First-principles data

The reaction Si-CH3 + NH3 → Si-NH2 + CH4 of one molecule with one Si-CH3 bond in OSG network (SiCOH) of composition Si<sub>27</sub>C<sub>18</sub>O<sub>45</sub>H<sub>54</sub> with 1.5 silicon atoms per CH3 group (attack at the Si of one SiO3C1 unit, 1.83 Å bond picked for low saddle-point energy, leaving C attached to 3 H and 1 Si at 110°, 110° and 112° to this bond) was studied in r²SCAN+rVV10 (remark: this method missed its lab check on reaction energies; the glass is a bond-switching model), where its ΔE<sub>rxn</sub> (vs. free molecule + empty glass, by-product removed to the gas phase, negative = favourable) equals -0.74 eV.

Within optB88-vdW//rev-vdW-DF2, detachment of the CH<sub>2</sub>CHCHCHCHCH ring from Ir(cyclo[CH<sub>2</sub>CHCHCHCHCH])* on Ir(111), with both the ring and Ir remaining adsorbed (remark: this method puts whole depositions too far uphill) is found to have a reaction energy at infinite separation of the adsorbed species of 0.19 eV.

Within optB88-vdW//rev-vdW-DF2, H<sub>2</sub>(a) → 2 H(a), Ti<sub>5</sub>Si<sub>3</sub>(0001), Si/Ti termination (remark: not checked against measurements; the program warned about an electronic state) is found to have a reaction energy at infinite separation of the adsorbed species of -2.28 eV.

The reaction Hf(NMe2)4 → C8H23HfN4* + H* (by C-H scission; Hf(NMe2)4 = tetrakis(dimethylamido)hafnium) at a full inhibitor layer of methoxytrimethylsilane (bound by SiMe3(OMe) → SiC4H11O* + ½ H2; 2.7 per nm²) on clean (110) surface of tungsten (1.48 nm² periodic slab model) was studied in optB88-vdW//r²SCAN+rVV10 (remark: not checked against measurements), where its E(adsorbed products) − E(separated reactants) equals 0.21 eV.

Within RPBE//r²SCAN+rVV10, the ligand transfer F* + Ga(CH3)3 → CH3* + GaF(CH3)2, which hands CH3 to a top Al atom (originally bonded to 3 O and 3 F) on fluorinated α-Al2O3(0001), with 15.3 F per nm² (1.37 nm² cell) (remark: not checked against measurements; other bonds change too) is found to have a net reaction energy including product desorption, relative to the separated reactants of 1.68 eV, a reaction energy from the separated reactants to the adsorbed products, before desorption of 1.39 eV and a desorption energy (E<sub>des</sub>) of the gas-phase product of 0.29 eV.

The etch step *Al + *H → AlH(g) (the Al is an adatom, and takes H from the terrace) on Al(111) with 0.9 H per nm² on its terrace (1.10 nm² cell) was studied in rev-vdW-DF2//r²SCAN+rVV10 (remark: not checked against measurements), where its ΔE<sub>rxn</sub> including desorption of the products equals 1.61 eV, its reaction energy with the products still adsorbed equals -0.34 eV and its desorption energy (E<sub>des</sub>) of the gas-phase product equals 1.95 eV.

Within HSE06-D3(BJ)//r²SCAN+rVV10, the reaction OH* + BuSH → SBu* + H2O (BuSH = butanethiol) on amorphous SiO<sub>2</sub> film surface with an areal OH density of 4.1/nm² (1.45 nm² periodic slab model) (remark: not checked against measurements; one patch of a glass that a learned potential made; the slab has a lower form) is found to have an E(adsorbed products) − E(separated reactants) of 0.15 eV, an energy of the separated products relative to the separated reactants of 0.21 eV and a product desorption energy of 0.06 eV.

Within r²SCAN+rVV10//rev-vdW-DF2, surface decomposition of AlCl<sub>2</sub>* to AlCl* + Cl* on the Al termination of Al<sub>3</sub>Ta(110) (remark: this method puts whole depositions too far uphill) is found to have a reaction energy at infinite separation of the adsorbed species of 0.61 eV.

Within rev-vdW-DF2, surface decomposition of SiClI* to SiI* + Cl* on the Si termination of NbSi<sub>2</sub>(10-12) (remark: not checked against measurements; a pose with a barely broken bond is lower) is found to have a reaction energy at infinite separation of the adsorbed species of -0.85 eV.

Within optB88-vdW//rev-vdW-DF2, the carbon-depositing step CCCCC* → CCCC* + C* on the (0001) face of ruthenium (remark: not checked against measurements) is found to have a reaction energy at infinite separation of the adsorbed species of -0.21 eV.

Within r²SCAN+rVV10, the reaction N-H* + AsH3 → N-AsH2* + H2 on a-Si<sub>2</sub>N<sub>2</sub>O (NH<sub>2</sub>: 1.7 nm⁻², OH: 3.4 nm⁻², NH: 3.4 nm⁻²) (1.18 nm² periodic slab model) (remark: not checked against measurements; its edge-sharing tetrahedra may be unusually reactive; one patch of a glass that a learned potential made; the slab has a lower form) is found to have an E(adsorbed products) − E(separated reactants) of 0.41 eV, an energy of the separated products relative to the separated reactants of 0.44 eV and a product desorption energy of 0.02 eV.

Within rev-vdW-DF2, the dissociation of adsorbed Ti(NH<sub>3</sub>)Br<sub>2</sub> into adsorbed Ti(NH<sub>2</sub>)Br<sub>2</sub> and H on the N/Ti-terminated TiN(100) surface (remark: this method puts whole depositions too far uphill) is found to have a reaction energy at infinite separation of the adsorbed species of -0.40 eV.

the reaction CH<sub>3</sub>CCHC(CH<sub>2</sub>)O* + O* → CH<sub>3</sub>CCHC(CH)O* + OH* on the Mo(321) surface was studied in RPBE//rev-vdW-DF2 (remark: not checked against measurements), where its reaction energy at infinite separation of the adsorbed species equals 0.57 eV.

The reaction [C2H5O]* + Ru(tmm)(CO)3 → [C2H5O]Ru(tmm)(CO)2* + CO (Ru(tmm)(CO)3 = tricarbonyl(trimethylenemethane)ruthenium) at a full inhibitor layer of ethanol (bound by EtOH + OH* → C2H5O* + H2O; 4.7 per nm²) on amorphous Ta<sub>2</sub>O<sub>5</sub> film surface with an areal OH density of 4.7/nm² (1.27 nm² periodic slab model) was studied in rev-vdW-DF2//r²SCAN+rVV10 (remark: not checked against measurements; one patch of a glass that a learned potential made; the slab has a lower form), where its energy of the separated products relative to the separated reactants equals 1.77 eV.

Within optB88-vdW//rev-vdW-DF2, the reaction Ru(EtCp)* + H* → Ru* + EtCpH* on Ru/Si-terminated CsCl-type RuSi(110) (EtCpH: 1-ethylcyclopentadiene) (remark: this method puts whole depositions too far uphill) is found to have a reaction energy at infinite separation of the adsorbed species of 1.49 eV.

MoI<sub>2</sub>* + H* → MoI* + HI* on Si-terminated tetragonal MoSi<sub>2</sub>(112) was studied in optB88-vdW//rev-vdW-DF2 (remark: this method puts whole depositions too far uphill), where its reaction energy at infinite separation of the adsorbed species equals 1.90 eV.

the reaction Ti(CH3CH(CH3)O)4* → Ti(CH3CH(CH3)O)3* + CH3CH(CH3)O* on Si-terminated C49-TiSi2(021) (axes a < c < b) was studied in r²SCAN+rVV10//rev-vdW-DF2 (remark: this method puts whole depositions too far uphill), where its reaction energy at infinite separation of the adsorbed species equals -0.82 eV.

H<sub>2</sub>O* + I* → HI* + OH* on the Si-terminated PtSi(011) surface (b < a < c) was studied in rev-vdW-DF2 (remark: not checked against measurements), where its reaction energy at infinite separation of the adsorbed species equals 0.38 eV.

Within rev-vdW-DF2, the formation of Al(N(CH<sub>3</sub>)<sub>2</sub>)* and I* from Al(N(CH<sub>3</sub>)<sub>2</sub>)I* on the Al-terminated (110) facet of Al<sub>3</sub>Ti (remark: this method puts whole depositions too far uphill) is found to have a reaction energy at infinite separation of the adsorbed species of 0.78 eV.

Within r²SCAN on r²SCAN+rVV10 geometries, the reaction Si-O + HF → Si-F + H-O of one molecule with one Si-O bond in amorphous Si<sub>36</sub>F<sub>8</sub>O<sub>68</sub> representing fluorosilicate glass (SiOF) with 7 at.% F (single typical site: bond length 1.62 Å, Si under attack with 4 O neighbors, departing O with 2 Si neighbors and a bond angle of 150°) (remark: the same calculation in r2SCAN+rVV10 missed its lab check on reaction energies; the glass is a bond-switching model) is found to have a reaction energy ΔE referenced to the isolated molecule and the bare glass, negative if favorable of -0.01 eV.

the surface reaction between Al(CH<sub>3</sub>)<sub>3</sub>Cl* and Rh(CO)<sub>2</sub>* giving Al(CH<sub>3</sub>)<sub>2</sub>Cl* and Rh(CH<sub>3</sub>)(CO)<sub>2</sub>* on rhodium (111) was studied in optB88-vdW//rev-vdW-DF2 (remark: this method puts whole depositions too far uphill; a pose with a barely broken bond is lower), where its reaction energy at infinite separation of the adsorbed species equals -1.04 eV.

the reaction CN* → C* + N* on Si-terminated tetragonal WSi2(112) was studied in RPBE//rev-vdW-DF2 (remark: not checked against measurements; the surface itself rearranges), where its reaction energy at infinite separation of the adsorbed species equals 0.25 eV.

Within HSE06-D3(BJ)//r²SCAN+rVV10, the reaction SiCl3* → SiCl2* + Cl* (decomposition of an adsorbed fragment; the group's Cl moves to a surface Si atom that is two bonds from its site, and its Si atom bonds to a surface Ge atom that is two bonds from its site) at the two atoms of one dimer (Si-SiCl3 and Si-Cl) on otherwise clean Si<sub>0.5</sub>Ge<sub>0.5</sub>(001)-2×1 with its in-plane lattice constant fixed to that of Si (strain −2.0%) (2.36 nm² simulation cell) (remark: not checked against measurements; one random arrangement of the alloy; the reference surface relaxed to a lower form) is found to have a reaction energy to the product at the most stable site found of -0.40 eV.

Within RPBE//r²SCAN+rVV10, the reaction SiHCl(g) → SiHCl* (addition to dangling bonds; one Si atom bonds to the bare site) at a bare C atom at a step's edge on 4H-polytype SiC, (0001) surface with bilayer steps, remaining dangling bonds terminated by H (adjacent C-H group, surface supercell of 2.62 nm²) (remark: not checked against measurements) is found to have an E(product) − E(separated reactants) of -1.57 eV.

the reaction CN* → C* + N* on Al/Ir-terminated IrAl(110) was studied in r²SCAN+rVV10//rev-vdW-DF2 (remark: not checked against measurements), where its reaction energy at infinite separation of the adsorbed species equals 1.12 eV.

Within RPBE//rev-vdW-DF2, the reaction SiH3SiH* → SiH3* + SiH* on Si-terminated NiSi2(111) (remark: not checked against measurements) is found to have a reaction energy at infinite separation of the adsorbed species of -0.22 eV.

Within optB88-vdW//r²SCAN+rVV10, the reaction MoCl5 → MoCl4* + Cl* at a full inhibitor layer of bis(dimethylamino)dimethylsilane (bound by SiMe2(NMe2)2 + H* → SiC4H12N* + C2H7N; 1.9 per nm²) on disordered RuO2 layer on Ru(0001), with 3.8 OH per nm² (a model of ruthenium's native oxide) (1.57 nm² cell) (remark: not checked against measurements; its electronic state is in doubt; one patch of a glass that a learned potential made; other bonds change too) is found to have an E(adsorbed products) − E(separated reactants) of -1.78 eV.

The etch step *TaO + *Cl → TaOCl(g) (the Ta is an adatom, and takes Cl from the terrace) on Ta(110) whose terrace holds 3.3 Cl atoms per nm² (in-plane supercell area: 1.23 nm2) was studied in RPBE//r²SCAN+rVV10 (remark: not checked against measurements; its electronic state is in doubt; the open-shell product is less sure), where its ΔE<sub>rxn</sub> including desorption of the products equals 4.21 eV, its desorption energy (E<sub>des</sub>) of the gas-phase product equals 3.96 eV and its E<sub>des</sub> (from the most stable adsorbed form found) equals 4.52 eV.

The reaction H* + H* → H2(g) (recombinative desorption; both atoms leave one Ge atom) with both atoms from the first of two neighbouring top atoms that aren't dimerised (GeH-H and GeH-H) on hydrogen-covered germanium (001) 2×1 surface (2.56 nm² simulation cell) was studied in rev-vdW-DF2//r²SCAN+rVV10 (remark: not checked against measurements), where its overall reaction energy, products separated equals 0.57 eV and its ΔE<sub>r</sub> to the adsorbed product state, prior to desorption equals 0.73 eV.

Within rev-vdW-DF2, the reaction HfN* → Hf* + N* on Hf/N-terminated HfN(100) (remark: this method puts whole depositions too far uphill; the program warned about an electronic state) is found to have a reaction energy at infinite separation of the adsorbed species of 3.09 eV.

Within RPBE//rev-vdW-DF2, Al(N(CH<sub>3</sub>)<sub>2</sub>)Cl(ad) dissociation to AlCl(ad) + N(CH<sub>3</sub>)<sub>2</sub>(ad) over RuAl(100) with Al termination (remark: this method puts whole depositions too far uphill) is found to have a reaction energy at infinite separation of the adsorbed species of 0.68 eV.

The reaction NH2* + CF3C2H4SH → C3H4F3S* + NH3 on amorphous Si3N4 with 4.3 NH2 and 4.3 NH per nm² (1.16 nm² cell) was studied in ωB97M-V//r²SCAN+rVV10 (remark: not checked against measurements; its edge-sharing tetrahedra may be unusually reactive; one patch of a glass that a learned potential made; the slab has a lower form), where its E(adsorbed products) − E(separated reactants) equals -0.90 eV, its energy of the separated products relative to the separated reactants equals -0.36 eV and its product desorption energy equals 0.54 eV.